Computed values

C$_2$Ca$_2$F$_2$O$_6$Ra in Cmcm, orthorhombic by r²SCAN + SOC -> energy separation of the spin-split valence bands 0.00 meV, spin-splitting coefficient α$_{VB}$ 0.00 eV Å, conduction-band spin splitting Δ$_c$ 0.00 meV, SOC-induced spin-splitting parameter α (conduction band) 0.00 eV Å
Hf$_4$S in P2/c, monoclinic by r²SCAN -> imaginary dielectric function ε$_2$ (interband only) at 3 eV 13, imaginary dielectric function ε$_2$ (interband only) at 5 eV 7.8